DFT results

Formula; Case; Theory; Remark; Ga 1s XPS binding energy shift (initial-state approximation) referenced to the mean of all Ga sites in the defect-free film [eV]; Initial-state Ga 1s core-level binding energy shift relative to the same atom in the defect-free structure [eV]
amorphous gallium zinc oxide with an atomic Ga:Zn ratio of 5:1; "Ga atom (bonded to 4 O; 2.38 Å from the defect) at an O vacancy (charge +2; the missing O was bonded to 3 Ga; nearest metals Ga at 1.8 Å, Ga at 2.0 Å, Ga at 2.4 Å, Ga at 3.2 Å and Ga at 3.2 Å)"; DFT (r2SCAN); "not checked against measurements; a learned potential made the glass; without the cell's charged background, about 0.2 eV higher per unit of positive charge; with the core hole its sign may differ"; 0.21; 0.10
amorphous Ga2O3; "Ga atom (bonded to 3 O and 1 H; to 4 O without the defect; 1.71 Å from the defect) at an O vacancy holding one H (charge +1; as H on metal; the missing O was bonded to 3 Ga; nearest metals Ga at 1.9 Å, Ga at 1.9 Å, Ga at 2.2 Å, Ga at 3.2 Å and Ga at 3.4 Å)"; DFT (r2SCAN); "not checked against measurements; a learned potential made the glass; without the cell's charged background, about 0.2 eV higher per unit of positive charge; with the core hole its sign may differ"; 0.56; 0.71
amorphous indium gallium oxide with an atomic In:Ga ratio of 1:5; "Ga atom (bonded to 4 O; 4.00 Å from the defect) at an O vacancy (charge +2; the missing O was bonded to 1 In and 2 Ga; nearest metals Ga at 2.1 Å, Ga at 2.3 Å, In at 2.4 Å, Ga at 3.1 Å and Ga at 3.2 Å)"; DFT (r2SCAN); "not checked against measurements; a learned potential made the glass; includes a lasting rearrangement of the glass; without the cell's charged background, about 0.2 eV higher per unit of positive charge; with the core hole its sign may differ"; 0.07; -0.09
amorphous InGaZnO_x (In/Ga/Zn molar ratio 1/4/1); "Ga atom (bonded to 4 O; 3.47 Å from the defect) at interstitial H (charge +1; as a hydroxyl; nearest metals Ga at 2.4 Å, Zn at 2.5 Å, In at 2.6 Å, In at 2.8 Å and Zn at 3.4 Å)"; DFT (r2SCAN); "not checked against measurements; a learned potential made the glass; without the cell's charged background, about 0.2 eV higher per unit of positive charge; with the core hole its sign may differ"; 0.08; 0.14